Computed values

crystal; space group; case; functional; remark; result
MgCoSb; F4̄3m, No. 216; -; PET-OMat-S (machine-learned potential); without LO-TO splitting; top zone-centre optical mode 258 1/cm
YCoAl5; P4/mmm; +1% uniaxial strain along [100]; r²SCAN+rVV10; -; mean atomic volume 17 A^3/atom
RbCaH₂F; P4/mmm, No. 123; -; r²SCAN; -; directionally averaged hole effective mass (harmonic mean) 0.910 m0
SrTa₂Si₂C; P4/mmm, No. 123; on the lattice of SrMo2Si2C; r²SCAN; -; "density of electronic states g(E) within roughly 0.2 eV on either side of the Fermi level 0.382 states/eV per atom; unscreened plasma energy averaged over polarisation directions 2.770 eV; intraband plasma energy for polarisation parallel to the basal plane 3.059 eV; Drude plasma energy ħω_p along the c axis 2.072 eV; orientation-averaged ρλ product 28.45 10⁻¹⁶ Ω m²; basal-plane ρλ 22.70 10⁻¹⁶ Ω m²"
NaClF₆; R3̄, No. 148; -; GGA-PBEsol; -; "directionally averaged hole effective mass (harmonic mean) 1.555 m0; single-crystal elastic constant C11 7.95 GPa; single-crystal elastic constant C12 8.91 GPa; single-crystal elastic constant C13 14.30 GPa; single-crystal elastic constant C33 47.50 GPa"
ScNi4Au; F-43m; +3.6% uniaxial strain along [111], other dimensions held; PET-MAD-S 1.6 (machine-learned potential); without LO-TO splitting; top zone-centre optical mode 344 1/cm
SrLa₂; I4/mmm, No. 139; -; DFT-LDA; -; "density of electronic states g(E) within roughly 0.2 eV on either side of the Fermi level 1.069 states/eV per atom; average v_F 3.010 10⁵ m/s"
BaAg₂Ga₂; I4/mmm, No. 139; -; r²SCAN; without LO-TO splitting; top zone-centre optical mode 181 1/cm
LaAuCdSb2; P3m1; -; r²SCAN; doubtful: the gap is so narrow that the bands may be inverted; directionally averaged hole effective mass (harmonic mean) 0.059 m0
FePtNi; I4mm, No. 107; +2.4% biaxial strain in the (110) plane; PBEsol+SOC; -; net magnetic moment μ 1.2 μ_B/atom
Mo2SiGe; Cmmm; -; r²SCAN+rVV10; -; "density of electronic states g(E) within roughly 0.2 eV on either side of the Fermi level 0.782 states/eV per atom; average v_F 5.499 10⁵ m/s"
SrYAl₄; F4̄3m, No. 216; -1% biaxial strain in the (110) plane; HSE; -; "density of electronic states g(E) within roughly 0.2 eV on either side of the Fermi level 0.462 states/eV per atom; strain energy 2.134 meV per atom; avg. in-plane stress (+ = tension) -1.574 GPa"
Rb2ZrF6; Fm-3m; -; GGA-PBEsol; -; "Hill shear modulus 5.37 GPa; E_VRH 14.36 GPa; single-crystal elastic constant C11 22.48 GPa; single-crystal elastic constant C12 10.66 GPa; single-crystal elastic constant C44 5.05 GPa"
Na2Be2AsP; C2/m; -; GGA-PBEsol; -; bulk elastic modulus 50 GPa
Cd₄Zn₂STe₅; P3m1, No. 156; -; r²SCAN; -; directionally averaged hole effective mass (harmonic mean) 0.257 m0
Ti2SnS5Te; P1; -; r²SCAN+D3(BJ); -; frequency of the lowest Γ-point optical mode (negative values denote imaginary frequencies) 57.63 1/cm
Zr₃C₂; P3̄m1, No. 164; -1.5% biaxial strain in the (11-20) plane; HSE; -; calculated VBM–CBM gap 0.0 eV
ordered Mg₀.₂Hg₀.₄Zn₀.₄S; R3m, No. 160; -; mBJ; -; effective mass of electrons 0.25 m0
LaY₄Au; P4/mmm, No. 123; -; GGA-PBEsol; without LO-TO splitting; top zone-centre optical mode 148 1/cm
InGeTe2; R-3m; -0.5% uniaxial strain along [1-100]; GGA-PBEsol; -; "density of electronic states g(E) within roughly 0.2 eV on either side of the Fermi level 0.410 states/eV per atom; average v_F 7.508 10⁵ m/s; strain energy 0.088 meV per atom; uniaxial stress (tension positive) -0.228 GPa"
TiCo₂Al₃; P4/mmm, No. 123; -; HISS; -; mean atomic volume 13 A^3/atom
C54 RuAl₂; -; -; MS1; -; mean atomic volume 14 A^3/atom
RbK₂CuSe₂; I4/mmm, No. 139; -; r²SCAN; -; effective mass of electrons 0.39 m0
ScSbSe3; P21/m; -; HSE06+D3(BJ); -; mean atomic volume 25 A^3/atom
Ag₃PdNi; P2/m, No. 10; -; GGA-PBEsol; -; "density of electronic states g(E) within roughly 0.2 eV on either side of the Fermi level 0.582 states/eV per atom; max. atomic spin moment m_s 0.156 Bohr magnetons"
ordered In₀.₃₇₅Ga₀.₆₂₅Se₀.₆₂₅S₀.₃₇₅; P3m1, No. 156; +1.5% biaxial strain in the (0001) plane, other dimensions held; HSE06+D3(BJ); -; calculated VBM–CBM gap 1.4 eV
RuB₂; Pmmn, No. 59; +1% biaxial strain in the (100) plane; HISS; -; "density of electronic states g(E) within roughly 0.2 eV on either side of the Fermi level 0.103 states/eV per atom; strain energy 3.912 meV per atom; avg. in-plane stress (+ = tension) 7.161 GPa"
LaMoN₂; P4/mmm, No. 123; -; vdW-DF-C09; -; calculated VBM–CBM gap 0.0 eV
HfAuCuZn; F-43m; -; GGA-PBEsol; -; frequency of the lowest Γ-point optical mode (negative values denote imaginary frequencies) 109.0 1/cm
HfWCS; P6̄m2, No. 187; -; PET-MAD-S 1.6 (machine-learned potential); -; mean atomic volume 14 A^3/atom
CSiGe₂; Pmm2, No. 25; -; GAM; -; heat of formation 0.5 eV atom⁻¹
ZnH4O2BrCl; Cm; -; HSE; -; calculated VBM–CBM gap 4.8 eV